{"compound": "monoclinic Sr4LaO10B3", "space_group": "Cm", "method": "r2SCAN meta-GGA", "elastic tensor component C44 [GPa]": 20.6, "elastic tensor component C55 [GPa]": 36.3, "elastic tensor component C66 [GPa]": 42.0, "elastic tensor component C15 [GPa]": 1.7, "elastic tensor component C25 [GPa]": 1.5, "elastic tensor component C35 [GPa]": 4.6}